Calculated properties

- Ti2MoGe2Si4 (C222): DFT (r2SCAN) a-axis length 4.757 Å, unit-cell edge length b 8.272 Å, lattice parameter c 6.548 Å, ρ 5.791 g cm⁻³, mean nearest-neighbour distance 2.547 Å, distance from germanium to the closest atom in its first coordination shell 2.585 Å
- Ag9InSn2 (P-6m2): PET-OMat-S (machine-learned potential) elastic stiffness c44 10.39 GPa, Poisson's ratio from the Hill-averaged bulk and shear moduli 0.419, aggregate compressional wave velocity V_P 3.077 km s⁻¹, v_t (polycrystal) 1.150 km s⁻¹, Debye temperature from elastic wave velocities 143.6 K
- tetragonal CaTiO3 (I4/mcm), +0.75% uniaxial strain along [110]: DFT (PBEsol) theoretical band gap 2.35 eV; vs measured: unstrained CaTiO3 (Pnma): band gap = 3.6 eV (approximate)
- rhombohedral S (R-3), +1.5% (0001) biaxial strain: PET-OMAD-S+D3(BJ) (machine-learned potential) (remark: doubtful: it relaxed to a cell whose proportions differ from the given one's by over 8%) energy relative to the unstrained structure 1.418 meV/atom, mean in-plane stress σ_∥ (positive = tensile) 0.751 GPa
- MgAgScSe3 (Cm): DFT (PBEsol) (remark: without LO-TO splitting) highest Γ-point phonon frequency 294 1/cm
- KMgAsO4 (I-4): HSEsol electron effective mass m* 0.49 m_0
- C12H12CrO6 (R3), at 1 GPa: r²SCAN+D3(BJ) lowest zone-center optical phonon frequency (negative if imaginary) 81.26 1/cm
- inverse perovskite Sc3InN, at p = 4.5 GPa: LAK density of states N(E) averaged over approximately E_F ± 0.2 eV 0.486 states/eV per atom